In₃S₄ in I4₁/amd, #141 by r²SCAN → electronic density of states near the Fermi level (within about 0.4 eV) 0.329 states/eV per atom
AlCs₂H₆Li in Fm3̄m, #225 by SevenNet-0+D3(BJ) (machine-learned potential) → Hill shear modulus 7.27 GPa, VRH-averaged elastic modulus E 20.02 GPa, elastic tensor component C11 28.39 GPa, elastic tensor component C12 26.11 GPa, elastic tensor component C44 19.13 GPa, Poisson's ratio (Voigt–Reuss–Hill average) 0.376
AsCuNb₆P in P6̄, #174 by HSE06 → electronic density of states near the Fermi level (within about 0.4 eV) 0.602 states/eV per atom, ω_max(Γ) of the simulation cell 396.0 1/cm
BPt₃ in P222₁, #17, neutral vacancy on the Pt sublattice (site 2 of 3), 32-atom supercell by r²SCAN → electronic density of states near the Fermi level (within about 0.4 eV) 0.440 states/eV per atom
Al₃GaS₄Se₂ in Cm, #8 by PBEsol (remark: doubtful) → hole eff. mass (directional harmonic avg.) 1.907 m_0
NbW (111) surface in Fd3̄m, #227, 18.5 Å thick film by r²SCAN → specific surface energy 3.08 J m-2
IrPTe (001) surface in P2₁3, #198, 9.0 Å thick film by r²SCAN → specific surface energy 1.18 J m-2
S₂Se₂SnTi in Cm, #8, neutral S-on-Ti antisite, 36-atom supercell by r²SCAN (remark: doubtful: the average over energy may be far from the value at the Fermi level itself, and can even change the other way) → electronic density of states near the Fermi level (within about 0.4 eV) 0.153 states/eV per atom